Computed values

hybrid DFT (HSE06) predicts that tetragonal SiAs2Te4 [P4_2/m, #84] has a calculated smallest valence-to-conduction band separation at the same k-point of 1.56 eV and a calculated band gap in the presence of spin-orbit coupling of 1.14 eV. hybrid DFT (HSE06) predicts that rhombohedral MgIn10Se8S8 [R-3m, #166] has a calculated smallest valence-to-conduction band separation at the same k-point of 1.06 eV. hybrid DFT (HSE06) gives monoclinic Li4Ca4Sb3As [Pm, #6] a calculated smallest valence-to-conduction band separation at the same k-point of 1.36 eV and a calculated band gap in the presence of spin-orbit coupling of 1.21 eV. hybrid DFT (HSE06) predicts that monoclinic CaHfW2N6 [C2/c, #15] has a calculated smallest valence-to-conduction band separation at the same k-point of 3.20 eV, a calculated band gap in the presence of spin-orbit coupling of 2.85 eV, a mass density of 7.83 g cm⁻³ and an energy above the lowest-energy combination of other phases of 19 meV per atom.